DFT results

Calculations on MgScNi in Cmcm with HSEsol yield a DOS within ~0.2 eV of E_F of 0.495 states/eV per atom.

Calculations on V substituting for Nb in Ta5Nb2N7 in P-6m2 (25% V) with r2SCAN yield a unit cell dimension a of 2.930 angstrom, a c of 20.06 angstrom, an avg. dopant–NN distance (6 neighbors) of 2.139 angstrom and a relative change in volume per atom of -1.364 %.

With r²SCAN+SOC, we obtain for the (110) surface of Ba3Au2Ge4 in C2/m (t_film = 8.3 Å) a DOS within ~0.2 eV of E_F of 0.553 states/eV per atom.

Calculations on Al-site Sn (Sn_Al) (site 1 of 2) in ordered AlTa0.5Nb0.5O4 in Cm (1 in every 8 substituted) with r2SCAN (remark: doubtful) yield a net spin magnetic moment per cell of 0.334 μ_B and a maximum local spin moment of 0.058 μ_B.

Calculations on HfZrNb4Al8 in P4/mmm with LDA (remark: doubtful: it includes the strain energy of another functional's geometry) yield a formation energy from the elements of -0.4 eV atom⁻¹.

With MACE-MPA-0 (machine-learned potential), we obtain for Co5Ga4Ge in P4/mmm an elastic stiffness c44 of 90.50 GPa, a ν_VRH of 0.335, a longitudinal wave velocity of the polycrystalline aggregate of 5.446 km/s, a transverse wave speed c_T in a polycrystalline solid of 2.711 km/s and a Debye characteristic temperature from elastic data of 396.4 K.

With HSE06, we obtain for neutral antisite Sn on the K sublattice (Sn_K) in K2TaSnO6 in Fm-3m (30-atom supercell, referenced to the pure elements) (remark: doubtful: it includes the strain energy of another functional's geometry) a defect formation enthalpy ΔH_f of -4.6 eV.

With N12-SX, we obtain for the (100) surface of Zn2AlNO2 in Cmc2_1 (t_film = 9.5 Å) an ionisation energy of 6.3 eV.

Calculations on the (10-10) surface of La3Rh2PtSn3 in P-62m (t_film = 12.9 Å) with HSE06 yield a workfunction of 2.6 eV.

Calculations on Sr3AgIn in Cmcm with PBEsol (remark: without LO-TO splitting) yield a highest phonon wavenumber at q = 0 (without LO–TO splitting) of 128 cm-1.

Calculations on AlP3 in R-3m with LDA yield a DOS within ~0.2 eV of E_F of 0.079 states/eV per atom.

With HSE06, we obtain for the (11-20) surface of CaScCu2Ga2 in P-3m1 (t_film = 4.3 Å) a computed energy gap of 0.0 eV.

Calculations on C-site N (N_C) in Mo2GaC in R3m (1 in every 7 substituted) with PBEsol yield a DOS within ~0.4 eV of E_F of 0.590 states/eV per atom.

With LDA, we obtain for the (110) surface of Fe3PtNi2 in P4/mmm (t_film = 7.3 Å) (remark: doubtful) a spin polarization near E_F of -65.00 %.

Calculations on the (100) surface of PtAu3 in I4/mmm (t_film = 8.2 Å) with PET-OMAD-S (machine-learned potential) yield a surface formation energy of 1.4 J m-2.

With r²SCAN+rVV10+SOC, we obtain for the neutral Sc self-interstitial (Sc_i) in ScPd5S in P4/mmm (28-atom supercell, referenced to the pure elements) a defect formation enthalpy ΔH_f of -0.5 eV.